DFT results

Calculations on a shorted Hf$_{0.5}$Zr$_{0.5}$O$_{2}$-based FeCAP (Pca21 phase, (111) orientation) with Au(111) electrodes (ordered alloy, 6 cation layers thick, Au (fcc) strained to the film's in-plane lattice, single-domain state, abrupt interfaces, polarization zero at cubic fluorite, layer 1 on the negative bound-charge side) with r2SCAN+rVV10 (remark: not checked against measurements; the electrode is strained by up to 7.2%; an electrode reconstructed) yield a plane-resolved DOS at E = E$_{F}$ in cation plane no. 1 of 0.013 per eV per cation, a plane-resolved DOS at E = E$_{F}$ in cation plane no. 2 of 0.00074 per eV per cation, a plane-resolved DOS at E = E$_{F}$ in cation plane no. 3 of 4.4e-05 per eV per cation, a plane-resolved DOS at E = E$_{F}$ in cation plane no. 4 of 8e-05 per eV per cation, a plane-resolved DOS at E = E$_{F}$ in cation plane no. 5 of 0.0013 per eV per cation and a plane-resolved DOS at E = E$_{F}$ in cation plane no. 6 of 0.025 per eV per cation.
Calculations on W_6 on β-Si$_{3}$N$_{4}$(10$\bar{1}$0) (4.5 NH$_{2}$ nm⁻² and 4.5 NH nm⁻²) (lowest-energy isomer identified, without surface reaction) with PBEsol (remark: the same calculation in r2SCAN+rVV10 missed its lab check; rests on an intact structure that is metastable against reacting with the surface) yield an excess energy per atom relative to the bulk metal of 3.13 eV, an average binding energy per atom of the supported cluster, free-atom reference (positive = bound) of 6.01 eV, an E$_{frag}$ (4 + 2 atoms, fragments adsorbed) of 7.16 eV and an E$_{frag}$ (3 + 3 atoms, fragments adsorbed) of 7.60 eV.
Calculations on CH3C(CH)OH adsorbed on Ru(0001) with rev-vdW-DF2 yield an adsorbate net charge from Bader charge analysis of -0.45 e, a change in work function due to adsorption of one adsorbate per 1.02 nm² of -0.78 eV and a highest harmonic wavenumber of the adsorbate of 3523 cm-1.
With r2SCAN, we obtain for an O atom (bonded to 3 In and 1 Zn at 2.09 to 2.35 Å) in a-InGaZnO$_{4}$ model prepared by cooling at 270 K/ps (quenched sample no. 5, free of defects) (remark: such values missed their lab check; a learned potential made the glass) a NQCC C_Q for ¹⁷O of -3.58 MHz and a quadrupole asymmetry parameter η of 0.38.